crystal	space group	system	theory	remark	result	experiment
orthorhombic intermetallic CuSn₂	No. 58	-	r²SCAN-L	-	density of states within about 0.2 eV of the Fermi energy 0.364 states/eV per atom	-
hexagonal intermetallic BaGa₂Sn₃	No. 191	-	TM	doubtful	density of states within about 0.2 eV of the Fermi energy 0.472 states/eV per atom	-
rhombohedral vanadium disulfide	No. 166	under biaxial strain of -0.8% in the (0001) plane	r²SCAN+D3(BJ)	-	density of states within about 0.2 eV of the Fermi energy 0.333 states/eV per atom; average band velocity magnitude at E_F 3.954 10⁵ m/s; spin polarization around the Fermi energy -5.87 %; largest on-site spin moment 0.791 Bohr magnetons; strain energy 11.17 meV atom⁻¹; average of the two in-plane principal stresses (tension taken as positive) -3.771 GPa	-
L21 Co₂MnGa	-	-	HSE	-	density of states within about 0.2 eV of the Fermi energy 0.277 states/eV per atom; spin polarization around the Fermi energy -10.56 %; largest on-site spin moment 3.998 Bohr magnetons	ordered moment = 3 μB (L21, for Mn)
cubic intermetallic TaCu₃	No. 221	lattice parameters set to VCu₃ values	WC	-	density of states within about 0.2 eV of the Fermi energy 1.439 states/eV per atom; average band velocity magnitude at E_F 2.462 10⁵ m/s	-
cubic intermetallic VFe₂Al	No. 225	-	LDA	-	density of states within about 0.2 eV of the Fermi energy 0.124 states/eV per atom	-
La2Ag2O5	C2/m	at 4 GPa	GGA-PBEsol	-	density of states within about 0.2 eV of the Fermi energy 0.277 states/eV per atom	-
orthorhombic intermetallic SrAuGa₂Sn	No. 44	-	GGA-PBEsol	-	density of states within about 0.2 eV of the Fermi energy 0.288 states/eV per atom; arithmetic mean of the Voigt and Reuss shear moduli 21.69 GPa; Young's modulus (Voigt–Reuss–Hill average) 58.42 GPa; intraband plasma frequency ω_p (isotropic average) 4.721 eV; orientation-averaged ρλ product 18.49 10⁻¹⁶ Ω m²; Poisson's ratio (Hill) 0.346	-
hexagonal SnPt₃Ge₂ (tin platinum germanide)	No. 191	lattice parameters set to SnCo₃Ge₂ values	HSE	-	density of states within about 0.2 eV of the Fermi energy 0.295 states/eV per atom	-
orthorhombic TaNbTiN₃ (tantalum niobium titanium nitride)	No. 38	-	r²SCAN	-	density of states within about 0.2 eV of the Fermi energy 0.480 states/eV per atom; intraband plasma frequency ω_p (isotropic average) 3.156 eV; orientation-averaged ρλ product 15.30 10⁻¹⁶ Ω m²	-
tetragonal Sc₂TiGaC (scandium titanium gallium carbide)	No. 123	-	HSE	-	density of states within about 0.2 eV of the Fermi energy 0.344 states/eV per atom; arithmetic mean of the Voigt and Reuss shear moduli 105.5 GPa; Young's modulus (Voigt–Reuss–Hill average) 247.4 GPa; second-order elastic constant C11 283.3 GPa; second-order elastic constant C12 29.85 GPa; second-order elastic constant C13 49.30 GPa	-
FrAgF5	C2/m	+2% biaxial strain in the (010) plane, other dimensions held	HISS	-	density of states within about 0.2 eV of the Fermi energy 0.058 states/eV per atom	-
monoclinic Mg₂TiTaN₄ (magnesium titanium tantalum nitride)	No. 10	-	MS-PBEl	-	density of states within about 0.2 eV of the Fermi energy 0.234 states/eV per atom	-
orthorhombic As1 Nb1 S1	No. 71	uniaxially strained by +1.5% along [001]	HSE	-	density of states within about 0.2 eV of the Fermi energy 0.565 states/eV per atom; strain energy 1.363 meV atom⁻¹; stress along the uniaxial loading direction (positive for tension) 2.243 GPa	-
NiCuSn	I4/mmm	-	LDA (VWN)	-	density of states within about 0.2 eV of the Fermi energy 0.415 states/eV per atom	-
tetragonal intermetallic Mn₂InAl	No. 123	lattice parameters set to Mn₂InGa values	SCAN+rVV10	-	density of states within about 0.2 eV of the Fermi energy 0.694 states/eV per atom; average band velocity magnitude at E_F 3.792 10⁵ m/s; spin polarization around the Fermi energy -55.41 %; largest on-site spin moment 3.485 Bohr magnetons	-
CaZn3In	I4mm	on the lattice of BaZn3In	GGA-PBEsol	-	density of states within about 0.2 eV of the Fermi energy 0.463 states/eV per atom	-
tetragonal Ba2 O1 P2 Sc2	No. 139	-	HISS	-	density of states within about 0.2 eV of the Fermi energy 0.441 states/eV per atom	-
tetragonal intermetallic NiPt₂	No. 139	-	r²SCAN+SOC	-	density of states within about 0.2 eV of the Fermi energy 0.845 states/eV per atom; largest on-site spin moment 1.002 Bohr magnetons; maximum absolute site-resolved orbital moment m_orb 0.072 Bohr magnetons	-
tetragonal intermetallic FeCd₂Ag	No. 123	under biaxial strain of +3% in the (001) plane	HSE	-	density of states within about 0.2 eV of the Fermi energy 0.331 states/eV per atom; spin polarization around the Fermi energy -35.16 %; largest on-site spin moment 3.429 Bohr magnetons	-
tetragonal Nb₂RhSi₂ (niobium rhodium silicide)	No. 127	-	HSE	-	density of states within about 0.2 eV of the Fermi energy 0.459 states/eV per atom	-
tetragonal Se1 Si2 Te1 Zr2	No. 99	+2% biaxial strain parallel to (110), zero out-of-plane strain	LDA	-	density of states within about 0.2 eV of the Fermi energy 0.187 states/eV per atom	-
rhombohedral Ge1 In1 Te2	No. 166	uniaxially strained by -1% along [1-100]	r²SCAN	-	density of states within about 0.2 eV of the Fermi energy 0.381 states/eV per atom; average band velocity magnitude at E_F 7.672 10⁵ m/s; strain energy 0.439 meV atom⁻¹; stress along the uniaxial loading direction (positive for tension) -0.534 GPa	-
tetragonal Zr₂TiVN₄ (zirconium titanium vanadium nitride)	No. 139	-	GGA-PBEsol	not the ground state	density of states within about 0.2 eV of the Fermi energy 0.576 states/eV per atom; spin polarization around the Fermi energy 29.57 %; arithmetic mean of the Voigt and Reuss shear moduli 162.7 GPa; Young's modulus (Voigt–Reuss–Hill average) 404.0 GPa; second-order elastic constant C11 547.8 GPa; second-order elastic constant C12 104.9 GPa	-